{"formula": "monoclinic Ge2S3Se", "sg": "Cm, No. 8", "case": "I(Se), with 25% iodine", "xc": "r2SCAN+D3(BJ)", "remark": "doubtful", "lattice constant a [Å]": 10.93}